First-principles data

Formula, Space group, Case, Method, Remark, Result
ordered Mg0.5Zn0.5Se, "P-4m2, no. 115", -, r2SCAN, -, volume 24.4 Å³/atom
In3GaP3Sb, Pm, -, r2SCAN, without LO-TO splitting, highest zone-center phonon frequency 325 cm-1
YPt2NiB, P4/mmm, -, BLYP, -, computed band gap 0.00 eV
BrCl4Cs2ISn, "I4mm, no. 107", -, TM, -, hole mass (harmonic mean over directions) 1.069 m_e; energy of mixing from Cs2SnCl4Br2 and Cs2SnCl4I2 in the I4/mmm structure 4.392 meV/atom
Ba2Cd2Sr, "P-3m1, no. 164", at the lattice parameters of Ba2SrIn2, PBEsol, -, resistivity from phonons at 300 K (in the basal plane) 110.2 μΩ cm; resistivity from phonons at 300 K (along c) 79.59 μΩ cm; electron-phonon coupling constant λ 0.688; electrons' mean free path at 300 K 2.528 nm
H2LaO2Y, "P-4m2, no. 115", -, LDA, -, computed smallest direct gap 3.317 eV
Ga2N2Ti3V, "P3m1, no. 156", -, PBEsol, -, computed band gap 0.00 eV
rhombohedral Ba2BiO6Ta, -, biaxially strained by -1% in the (10-10) plane, r2SCAN, -, lowest optical phonon at the zone centre (negative if imaginary) 56.67 cm⁻¹; mean electronic relative permittivity 5.152; long-wavelength refractive index (mean over directions) 2.270
InSbO3, R3m, -, PBEsol, -, bulk modulus 79 GPa
niobium disulfide (NbS2), "Cm, no. 8", -, rVV10, -, volume 20.0 Å³/atom
MgO6Sc2Sn, "R3, no. 146", -, LDA, -, volume 11.1 Å³/atom
C2SiTi, "P3m1, no. 156", at 6 gigapascals, N12, -, volume 10.8 Å³/atom